According to ωB97M-V/SMD//B3LYP-D4, the third intermediate in the aqueous cleavage of the B-N bond of B(NH2)(OH)-NHB(NH2)2 (a cluster model of boron nitride) by HF (3 further explicit waters, etchant at 1 mol/L, associative path; at this point: adduct) has a B–N(leaving group) Wiberg bond index of 0.60, a charge of the central B in Knizia's intrinsic atomic orbital scheme of 0.90 e, an IAO charge on the leaving N of -0.73 e and a B-F Wiberg bond order (new bond) of 0.70.